Formula  Case  Functional  Remark  Reaction energy (electronic) [eV]  Reaction free energy at 200 °C with each gas at 1 bar [eV]  Reaction free energy at 300 °C with each gas at 1 bar [eV]  Reaction free energy at 400 °C with each gas at 1 bar [eV]
reaction 1/2 [RhCl(CO)2]2(g) + 1/2 H2(g) → Rh(s) + 2 CO(g) + HCl(g)  -  rev-vdW-DF2  this method missed its lab check, putting depositions too far uphill  1.59  0.13  -0.15  -0.43
overall reaction MoBr4 (g) → Mo (s) + 2 Br2 (g)  -  optB88-vdW//rev-vdW-DF2  this method missed its lab check, putting depositions too far uphill  2.81  2.33  2.23  2.14
reaction Ru(dmpd)2(g) + 28 N2O(g) → Ru(s) + 14 CO2(g) + 11 H2(g) + 28 N2(g)  dmpd: 2,4-dimethylpentadienyl  optB88-vdW//rev-vdW-DF2  this method missed its lab check, putting depositions too far uphill  -64.67  -83.84  -87.16  -90.56